Compound & Space group & System & Theory & E$_g$ of the adopted band structure in HSE06 with spin-orbit interaction [eV] \\
\hline
BiNbO$_4$ (bismuth niobate) & Pnna, #52 & - & r2SCAN's bands fitted to HSE06's (with spin-orbit coupling) & 4.11 \\
LaSc$_3$Se$_6$ & P2$_1$/m, #11 & - & r2SCAN's bands fitted to HSE06's (with spin-orbit coupling) & 0.99 \\
Cd2SiS4 & I-4 & temperature: 600, bands: hse06, carriers: electrons, doping: 19 & r2SCAN's bands fitted to HSE06's (with spin-orbit coupling) & 3.07 \\
KTlBr$_4$ & Pnna, #52 & - & r2SCAN's bands fitted to HSE06's (with spin-orbit coupling) & 2.78 \\